{"compound": "monoclinic Au8CuSn2", "space_group": "C2/m, No. 12", "method": "r²SCAN+SOC", "remark": "doubtful: it includes the strain energy of another functional's geometry", "ΔHf [eV atom⁻¹]": 0.0}